Calculations on hexagonal Al2Sr3C12 (space group P-6m2) (element: Al) with r²SCAN+rVV10 yield a principal EFG component Vzz at Al of 2.02 10²¹ V/m², a ηQ(Al) of 0.00, a ²⁷Al nuclear quadrupole coupling constant CQ of 7.14 MHz and a ν_NQR of the highest-frequency ²⁷Al line of 2.14 MHz.